Relaxed structures from a DFT study of pyridine adsorbed on hydroxylated α-Al2O3(1-102), with 4.1 terminal OH and 4.1 bridging OH per nm²

They can include metastable forms and reference structures, such as a clean host or a free molecule. Learned potentials proposed many of the starting structures, and made any amorphous part.

A slab (Al60C5H25NO100), relaxed in r2SCAN+rVV10 with the first 65 atoms held:
191
Lattice="10.7983 0 0 0.6738 11.2722 0 0 0 34" pbc="T T F"
H 9.309 0.597 5
H 5.128 2.852 5.002
H 0.938 5.106 5
H 7.551 7.364 5.001
H 3.372 9.616 5.002
O 9.184 0.006 5.743
O 5 2.26 5.744
O 0.815 4.515 5.743
O 7.428 6.771 5.744
O 3.245 9.024 5.744
H 6.199 1.309 6.363
H 2.016 3.564 6.362
H 8.631 5.818 6.363
H 4.444 8.073 6.362
H 11.059 10.328 6.363
O 6.59 0.655 7.027
O 2.405 2.909 7.026
O 9.019 5.164 7.027
O 4.834 7.418 7.027
O 0.65 9.673 7.026
O 1.938 0.255 7.116
O 8.552 2.51 7.116
O 4.368 4.764 7.116
O 10.981 7.018 7.116
O 6.796 9.273 7.116
Al 8.48 0.653 7.254
Al 4.296 2.907 7.255
Al 10.91 5.162 7.255
Al 6.725 7.416 7.255
Al 2.541 9.671 7.255
Al 1.013 1.689 7.575
Al 7.627 3.944 7.575
Al 3.443 6.198 7.575
Al 10.056 8.452 7.575
Al 5.872 10.707 7.576
O 10.252 0.896 8.113
O 4.387 1.123 8.067
O 6.068 3.151 8.114
O 0.202 3.378 8.067
O 1.883 5.405 8.114
O 6.816 5.633 8.067
O 8.497 7.659 8.114
O 2.631 7.887 8.067
O 4.312 9.914 8.114
O 9.245 10.141 8.067
Al 2.867 0.288 8.807
Al 9.481 2.543 8.807
Al 5.297 4.797 8.807
Al 1.112 7.052 8.807
Al 7.726 9.306 8.807
Al 6.195 1.466 8.877
Al 2.01 3.721 8.877
Al 8.624 5.976 8.878
Al 4.439 8.23 8.877
Al 11.053 10.484 8.877
O 7.992 1.322 9.22
O 1.819 1.793 9.235
O 3.807 3.576 9.22
O 8.433 4.047 9.235
O 10.421 5.831 9.22
O 4.249 6.301 9.235
O 6.236 8.085 9.22
O 10.862 8.556 9.235
O 2.051 10.34 9.22
O 6.678 10.811 9.236
O 10.095 2.151 10.537
O 5.912 4.409 10.535
O 1.725 6.665 10.537
O 8.338 8.918 10.541
O 4.159 11.171 10.537
O 5.494 1.72 10.558
O 1.307 3.978 10.556
O 7.922 6.234 10.559
O 3.737 8.486 10.557
O 10.349 10.736 10.559
Al 8.586 0.92 10.901
Al 1.105 2.057 10.93
Al 4.405 3.178 10.899
Al 7.721 4.314 10.93
Al 11.014 5.434 10.9
Al 3.534 6.571 10.928
Al 6.837 7.696 10.905
Al 10.143 8.825 10.931
Al 2.647 9.942 10.901
Al 5.97 11.075 10.933
O 7.099 0.09 11.636
O 1.231 0.346 11.611
O 2.914 2.348 11.627
O 7.845 2.6 11.608
O 9.526 4.603 11.629
O 3.66 4.859 11.606
O 5.343 6.861 11.629
O 10.273 7.113 11.612
O 1.155 9.114 11.633
O 6.093 9.367 11.623
Al 3.047 0.635 12.305
Al 6.354 1.769 12.341
Al 9.65 2.887 12.306
Al 2.169 4.029 12.331
Al 5.47 5.148 12.302
Al 8.78 6.284 12.342
Al 1.278 7.402 12.309
Al 4.603 8.534 12.342
Al 7.897 9.657 12.344
Al 11.214 10.786 12.345
O 4.855 0.534 12.708
O 9.449 0.968 12.683
O 0.662 2.799 12.697
O 5.265 3.229 12.676
O 7.276 5.05 12.698
O 1.079 5.486 12.681
O 3.087 7.305 12.702
O 7.7 7.742 12.698
O 9.707 9.562 12.718
O 3.51 9.991 12.68
O 2.326 0.906 13.993
O 6.955 1.378 14.02
O 8.934 3.155 13.994
O 2.762 3.636 14.014
O 4.749 5.411 13.993
O 9.38 5.882 14.022
O 0.558 7.672 14.007
O 5.194 8.141 14.023
O 1.01 10.4 14.032
O 7.222 9.91 14.056
Al 4.558 3.487 14.35
Al 5.494 0.121 14.441
Al 8.743 1.212 14.362
Al 1.279 2.409 14.422
Al 7.887 4.656 14.425
Al 0.373 5.738 14.357
Al 3.704 6.907 14.422
Al 7.008 8.028 14.389
Al 2.81 10.252 14.355
Al 10.293 9.176 14.455
O 10.559 1.579 15.149
O 4.688 1.814 15.113
O 0.506 4.058 15.124
O 7.115 6.308 15.113
O 2.933 8.565 15.119
O 6.367 3.831 15.165
O 2.179 6.083 15.169
O 8.813 8.317 15.24
O 4.617 10.589 15.166
O 9.56 10.821 15.173
Al 3.143 1.014 15.641
Al 9.747 3.253 15.644
Al 5.56 5.519 15.649
Al 1.379 7.766 15.646
Al 8.031 10.021 15.899
Al 6.449 2.053 15.961
Al 2.275 4.297 15.975
Al 8.879 6.529 15.981
Al 4.687 8.798 15.952
Al 11.34 11.087 15.966
O 6.347 0.212 16.112
O 2.207 2.44 16.114
O 8.819 4.677 16.112
O 4.614 6.938 16.116
O 11.28 9.21 16.135
O 8.349 2.04 16.203
O 4.163 4.3 16.203
O 10.779 6.557 16.23
O 6.55 8.763 16.207
O 2.43 11.065 16.201
H 8.747 1.413 16.876
H 4.546 3.65 16.867
H 0.372 5.892 16.878
H 6.874 8.093 16.866
H 2.807 10.411 16.863
O 10.066 0.538 17.491
O 5.777 2.704 17.494
O 1.584 4.929 17.503
O 8.135 7.012 17.538
O 4.031 9.437 17.503
H 10.184 8.886 17.795
N 8.382 9.865 17.906
H 7.951 6.267 18.114
H 5.67 2.119 18.242
H 1.414 4.289 18.195
H 3.861 8.783 18.183
H 6.554 10.763 18.172
H 10.03 0.038 18.305
C 9.425 9.248 18.479
C 7.391 10.317 18.694
C 9.547 9.126 19.854
C 7.433 10.21 20.072
H 10.418 8.633 20.266
C 8.538 9.615 20.667
H 6.607 10.588 20.66
H 8.603 9.527 21.745

A slab (Al60C5H25NO100), relaxed in r2SCAN+rVV10 with the first 65 atoms held:
191
Lattice="10.7983 0 0 0.6738 11.2722 0 0 0 34" pbc="T T F"
H 9.309 0.597 5
H 5.128 2.852 5.002
H 0.938 5.106 5
H 7.551 7.364 5.001
H 3.372 9.616 5.002
O 9.184 0.006 5.743
O 5 2.26 5.744
O 0.815 4.515 5.743
O 7.428 6.771 5.744
O 3.245 9.024 5.744
H 6.199 1.309 6.363
H 2.016 3.564 6.362
H 8.631 5.818 6.363
H 4.444 8.073 6.362
H 11.059 10.328 6.363
O 6.59 0.655 7.027
O 2.405 2.909 7.026
O 9.019 5.164 7.027
O 4.834 7.418 7.027
O 0.65 9.673 7.026
O 1.938 0.255 7.116
O 8.552 2.51 7.116
O 4.368 4.764 7.116
O 10.981 7.018 7.116
O 6.796 9.273 7.116
Al 8.48 0.653 7.254
Al 4.296 2.907 7.255
Al 10.91 5.162 7.255
Al 6.725 7.416 7.255
Al 2.541 9.671 7.255
Al 1.013 1.689 7.575
Al 7.627 3.944 7.575
Al 3.443 6.198 7.575
Al 10.056 8.452 7.575
Al 5.872 10.707 7.576
O 10.252 0.896 8.113
O 4.387 1.123 8.067
O 6.068 3.151 8.114
O 0.202 3.378 8.067
O 1.883 5.405 8.114
O 6.816 5.633 8.067
O 8.497 7.659 8.114
O 2.631 7.887 8.067
O 4.312 9.914 8.114
O 9.245 10.141 8.067
Al 2.867 0.288 8.807
Al 9.481 2.543 8.807
Al 5.297 4.797 8.807
Al 1.112 7.052 8.807
Al 7.726 9.306 8.807
Al 6.195 1.466 8.877
Al 2.01 3.721 8.877
Al 8.624 5.976 8.878
Al 4.439 8.23 8.877
Al 11.053 10.484 8.877
O 7.992 1.322 9.22
O 1.819 1.793 9.235
O 3.807 3.576 9.22
O 8.433 4.047 9.235
O 10.421 5.831 9.22
O 4.249 6.301 9.235
O 6.236 8.085 9.22
O 10.862 8.556 9.235
O 2.051 10.34 9.22
O 6.678 10.811 9.236
O 10.094 2.155 10.541
O 5.914 4.408 10.538
O 1.727 6.661 10.537
O 8.341 8.918 10.534
O 4.153 11.173 10.537
O 5.492 1.723 10.557
O 1.306 3.973 10.559
O 7.922 6.229 10.558
O 3.736 8.486 10.556
O 10.351 10.742 10.558
Al 8.592 0.931 10.905
Al 1.101 2.062 10.93
Al 4.403 3.18 10.901
Al 7.725 4.311 10.932
Al 11.015 5.429 10.901
Al 3.535 6.566 10.93
Al 6.832 7.686 10.899
Al 10.15 8.823 10.929
Al 2.645 9.943 10.9
Al 5.962 11.081 10.928
O 7.098 0.097 11.628
O 1.23 0.35 11.612
O 2.911 2.35 11.633
O 7.848 2.603 11.62
O 9.527 4.599 11.635
O 3.661 4.855 11.612
O 5.343 6.857 11.628
O 10.274 7.109 11.607
O 1.157 9.111 11.63
O 6.088 9.367 11.605
Al 3.032 0.639 12.309
Al 6.357 1.772 12.341
Al 9.653 2.892 12.34
Al 2.171 4.022 12.345
Al 5.475 5.144 12.308
Al 8.783 6.279 12.341
Al 1.281 7.396 12.307
Al 4.598 8.537 12.332
Al 7.898 9.657 12.3
Al 11.21 10.792 12.342
O 4.841 0.543 12.701
O 9.456 0.976 12.695
O 0.665 2.798 12.717
O 5.265 3.228 12.681
O 7.283 5.044 12.71
O 1.08 5.478 12.682
O 3.091 7.307 12.7
O 7.693 7.737 12.676
O 9.705 9.559 12.696
O 3.508 9.995 12.682
O 2.312 0.908 14.007
O 6.948 1.378 14.021
O 8.977 3.14 14.048
O 2.766 3.637 14.032
O 4.757 5.417 13.999
O 9.384 5.89 14.017
O 0.564 7.663 13.997
O 5.192 8.146 14.015
O 7.175 9.922 13.989
O 1.01 10.389 14.025
Al 5.456 0.147 14.421
Al 8.762 1.266 14.386
Al 4.567 3.491 14.358
Al 7.923 4.621 14.436
Al 0.372 5.72 14.36
Al 3.708 6.918 14.426
Al 6.988 7.996 14.351
Al 10.314 9.163 14.422
Al 2.804 10.247 14.357
Al 1.251 2.414 14.454
O 4.686 1.801 15.117
O 7.119 6.328 15.131
O 2.933 8.568 15.126
O 9.546 10.819 15.11
O 10.568 1.554 15.239
O 6.37 3.825 15.166
O 0.517 4.059 15.171
O 2.184 6.089 15.152
O 8.797 8.344 15.156
O 4.607 10.592 15.171
Al 3.133 1.005 15.648
Al 1.376 7.761 15.647
Al 7.988 10.032 15.637
Al 5.573 5.523 15.655
Al 9.788 3.254 15.897
Al 6.441 2.036 15.955
Al 2.296 4.323 15.97
Al 8.868 6.545 15.959
Al 4.704 8.806 15.978
Al 11.306 11.038 15.976
O 6.369 0.175 16.114
O 2.233 2.448 16.136
O 8.779 4.709 16.088
O 4.632 6.951 16.114
O 11.243 9.184 16.119
O 8.304 2.002 16.207
O 4.183 4.301 16.205
O 10.769 6.554 16.222
O 6.596 8.811 16.206
O 2.408 11.066 16.231
H 8.625 1.334 16.869
H 4.561 3.646 16.868
H 0.379 5.913 16.879
H 6.983 8.157 16.863
H 2.798 10.402 16.879
O 9.891 0.254 17.534
O 5.772 2.67 17.498
O 1.693 5.049 17.493
O 8.127 7.099 17.502
O 4.014 9.438 17.506
H 1.09 2.055 17.8
N 10.147 3.139 17.904
H 10.417 10.799 18.14
H 5.614 2.027 18.192
H 8.407 4.204 18.17
H 8.69 7.414 18.209
H 3.861 8.797 18.202
H 1.638 4.536 18.298
C 0.362 2.475 18.481
C 9.207 3.694 18.691
C 0.497 2.386 19.857
C 9.269 3.628 20.071
H 1.341 1.851 20.272
C 10.334 2.97 20.668
H 8.487 4.093 20.657
H 10.412 2.91 21.748
